Computed values

nitratine (NaNO₃) by HSE06@PBE -> calculated bandgap 5.36 eV
HgCs₂GeBr₆ (space group P4/mmm, No. 123), -2% biaxial strain parallel to (001) by SevenNet-l3i5 (machine-learned potential) -> mean atomic volume 35.5 Å^3/atom